Calculated properties

Within r2SCAN+rVV10, GaCl3 adsorbed on bare monoclinic ZrO2(-111) (coverage 0.75 per nm², intact) is found to have a closest bonding distance of adsorbate Cl to surface Zr of 2.75 Å, a closest bonding distance of adsorbate Ga to surface O of 1.83 Å and a largest Δd(Ga-Cl) on adsorption of 0.197 Å.